{"formula": "gaseous Pt(PMe3)", "case": "name: (trimethylphosphine)platinum", "xc": "B2GP-PLYP-D3(BJ)//ωB97X-D3(BJ)", "remark": "not checked against measurements; more diffuse functions might bind the anion more", "EA (adiabatic) [eV]": 0.20, "anion VDE [eV]": 0.28}
{"formula": "one Cr atom on free-standing pristine monolayer 1H-MoTe2", "xc": "RPBE on r2SCAN+rVV10 geometries", "remark": "the same calculation in r2SCAN+rVV10 missed its lab check; the top is a crossing of two electronic states", "energy of the transition state for crossing the sheet, with the free atom as zero [eV]": 0.83}
{"formula": "pair of neutral Ge and Ba atoms in vacuum", "case": "lowest electronic state found, positive if the Ba end is positive", "xc": "scalar-relativistic r2SCAN", "dipole moment at R = 0.7 Å [D]": 1.08, "dipole moment at R = 0.8 Å [D]": 1.52, "dipole moment at R = 0.9 Å [D]": 2.51, "dipole moment at R = 1 Å [D]": 3.57, "dipole moment at R = 1.1 Å [D]": 4.36, "dipole moment at R = 1.2 Å [D]": 4.84}
{"formula": "Ru", "sg": "P6_3/mmc", "case": "In solute atom at the (0001) surface, unreconstructed, with the B step (close-packed, with a triangular microfacet), on the vicinal (01-19) surface with terraces 10.5 Å wide on average, between A and B steps in turn, one In per 8.1 Å of step", "xc": "RPBE on rescaled PBEsol geometries", "remark": "not checked against measurements", "step binding energy (most stable step site vs. most stable terrace site, positive if the step is favored) [eV]": 0.22, "ΔE_step per unit step length (In, terrace → step) [meV/Å]": -27, "dilute-limit Boltzmann estimate of log10(best step site occupancy/best terrace site occupancy) at 25 °C": 3.7, "dilute-limit Boltzmann estimate of log10(best step site occupancy/best terrace site occupancy) at 200 °C": 2.4, "dilute-limit Boltzmann estimate of log10(best step site occupancy/best terrace site occupancy) at 400 °C": 1.7}
{"formula": "In impurity at the fcc-Cu Σ13(320)[001] STGB", "case": "one solute atom per 0.69 nm²", "xc": "RPBE", "remark": "the same calculation in r2SCAN missed its lab check", "E_seg,min (from a bulk Cu substitutional site, negative if bound) [eV]": -0.81}
{"formula": "free-standing (111) slab of polar orthorhombic (Pca21) HfO2 with 5 cation layers", "case": "polar axis c, in-plane lattice relaxed, with areas as cut, bare", "xc": "r2SCAN+rVV10", "remark": "not checked against measurements", "average M–O_2c bond length on the negative polar face [angstrom]": 1.98, "mean atoms-in-molecules (AIM) charge per O atom bonded to 2 cations at the negative (P−) polar face [e]": -1.25, "average M–O_3c bond length on the negative polar face [angstrom]": 2.12, "mean atoms-in-molecules (AIM) charge per O atom bonded to 3 cations at the negative (P−) polar face [e]": -1.33, "average M–O_4c bond length on the negative polar face [angstrom]": 2.18, "mean atoms-in-molecules (AIM) charge per O atom bonded to 4 cations at the negative (P−) polar face [e]": -1.33}
{"formula": "(111) surface of cubic bixbyite In2O3, initially clean, after substitution of 2 Cl for each of 0.6 O atoms per nm²", "case": "1.78 nm² cell", "xc": "HSE06//r2SCAN+rVV10", "valence band maximum of the slab relative to vacuum [eV]": -7.45, "E_CBM − E_vac of the slab [eV]": -5.02}
{"formula": "the aqueous oxidation of the Si-Si bond of SiH2(OH)-Si(GeH3)3 (a cluster model of SiGe) by peracetic acid", "case": "3 further explicit waters, etchant at 1 mol/L, multistep oxidation", "xc": "ωB97M-V/SMD//B3LYP-D4", "remark": "this method missed its lab check", "relative Gibbs energy of the pre-reactive complex (25 °C, separated reactants as zero) [kJ mol⁻¹]": 21.5, "ΔG(INT) vs. separated reactants (adduct, 25 °C) [kJ mol⁻¹]": 67.6, "relative Gibbs energy of TS2 at 25 °C (forming Si–O, breaking Si–Si and O–O, separated reactants = 0) [kJ mol⁻¹]": 79.7, "product-complex free energy at 25 °C, referenced to the free reactants [kJ mol⁻¹]": -493.9}
{"formula": "Si3Ge (P-4m2) containing 1.5×10²¹ Sb atoms/cm³ in place of 12.5% of the Ge atoms", "case": "ordered alloy, periodic array of neutral dopants, at the undoped r2SCAN lattice, no spin-orbit coupling", "xc": "r²SCAN", "remark": "the same calculation in HSE06 missed its lab check", "c-axis optical effective mass of the undoped host at the same electron density in the rigid-band approximation [mₑ]": 0.491, "free-carrier optical mass for light polarized perpendicular to c (rigid-band host, equal electron concentration) [mₑ]": 0.447}
{"formula": "zinc-blende GaAs", "case": "vacancy–nitrogen complex (Va_Ga–N_As), charge -1, spin 1, about Cs symmetry, nucleus: As with 3 Ga at 2.44 to 2.46 Å, with the most spin, mean of 2 alike", "xc": "HSE", "remark": "the isotropic part lacks core polarization; in a test radical the isotropic part was over 25% off the all-electron value", "isotropic hyperfine coupling to arsenic-75 [MHz]": 200, "⁷⁵As dipolar hyperfine coupling A_dip (A∥ = A_iso + 2A_dip) [MHz]": 74.5}
{"formula": "Al-terminated RuAl(100) with an adlayer of NO", "case": "1.07 nm² cell", "xc": "r2SCAN+rVV10//rev-vdW-DF2", "remark": "not checked against measurements; may be too high, as it was run without spin", "ΔE_ads per adsorbate (mean, 0.9 nm^-2, negative = exothermic) [eV]": -3.19, "ΔE_ads per adsorbate (mean, 1.9 nm^-2, negative = exothermic) [eV]": -3.22}
{"formula": "a-InGaZnO (In:Ga:Zn = 3:1:1)", "case": "O atom (bonded to 2 In and 1 Ga; 3.55 Å from the defect) at an O vacancy (charge +2; the missing O was bonded to 2 In and 1 Zn; nearest metals In at 2.6 Å, In at 2.6 Å, Zn at 2.9 Å, Ga at 3.1 Å and In at 3.5 Å)", "xc": "LAK on r2SCAN geometries", "remark": "such values missed their lab check; a learned potential made the glass; includes a lasting rearrangement of the glass", "¹⁷O quadrupole coupling constant (C_Q) [MHz]": 5.00}